Computed values

r2SCAN+rVV10 predicts that a surface Si atom (bonded to 4 N; 0.2 Å below the adsorbate-free surface's top heavy atom) beside reacted CF4 (split into CF2 (on N) and 2 × F (on Si)) on bare (0001) β-Si3N4 (coverage 0.67 per nm²) (remark: the surface is metastable, as it has a lower form; other products may be lower) has a shortest bond length Si-N of 1.67 Å and a longest bond length Si-N of 1.83 Å.